* an O vacancy near the interface of HfO2/SiO2 on Si(001), 0.4 Å into the amorphous SiO2 from interface 3, the second interface of SiO2 with HfO2, at a site bonded to 2 Hf + 1 Si: r2SCAN meta-GGA (remark: one site in one model; shallow levels aren't counted) charge state of lowest formation energy over the whole Si band gap 0.00 e
* interstitial O in the Si₂N₂O/Si(001) interface region, 8.2 Å into the Si from interface 1, bonded to 2 Si at charge 0: TASK (remark: one site in one model; shallow levels aren't counted) charge state of lowest formation energy over the whole Si band gap 0.00 e
* SiO2 on Si(001) (model 3), Si dangling bond (backed by three Si, a centre of the Pb family) with added CH3 near the interface, 0.9 Å into the Si from interface 1: HISS (remark: one site in one model; shallow levels aren't counted; a lower structure may be missing; its depth differs with its charge) charge state of lowest formation energy over the whole Si band gap 0.00 e
* interstitial H in the Al₂O₃/Si(001) interface region, 0.0 Å into the amorphous Al2O3 from interface 2, the lower (001) face of Si against Al2O3, bonded to 1 Si at charge +1, bonded to 1 Si at charge -1: TASK (remark: one site in one model; shallow levels aren't counted) charge state of lowest formation energy over the whole Si band gap -1 e
* near-interface Si dangling bond (back-bonds to 2 Si, 1 O) with its Si replaced by As, HfO₂ on Si(001), 0.6 Å into the silicon from its lower (001) interface with HfO₂ (interface 2): HISS (remark: one site in one model; shallow levels aren't counted) charge state of lowest formation energy over the whole Si band gap 0.00 e
* interstitial Si near the interface of Si4O5N2 on Si(001), 4.4 Å into the amorphous Si4O5N2 from interface 1, bonded to 1 N + 1 O at charge +2, bonded to 1 H + 1 N + 1 O + 1 Si at charge 0: TASK (remark: one site in one model; shallow levels aren't counted; the defect moves or rebonds away from this site) charge state of lowest formation energy over the whole Si band gap 0.00 e
* Zr on Si's site near the interface of Hf0.5Zr0.5O2/SiO2 on Si(001), a-SiO₂, 0.4 Å from interface 3, the 2nd SiO₂/Hf₀.₅Zr₀.₅O₂ interface, site with 4 O neighbours: HISS (remark: one site in one model; shallow levels aren't counted) charge state of lowest formation energy over the whole Si band gap 0.00 e
* near-interface N vacancy in Si₃N₄/Si(001), at a depth of 0.3 Å in amorphous Si₃N₄ from interface 1: TASK (remark: one site in one model; shallow levels aren't counted; the defect moves or rebonds away from this site) charge state of lowest formation energy over the whole Si band gap 1 e